First-principles data

* ThOs₂ (111) surface (Fd3̄m): r2SCAN vacuum work function 2.9 eV
* NaAu₃ (R3̄m): r2SCAN bulk modulus K 90 GPa
* Hf₂BTe MAX phase: PBE bulk modulus K 123 GPa
* BaAu₂ThO₄ (C2/m): HSE06 calculated band gap 3.8 eV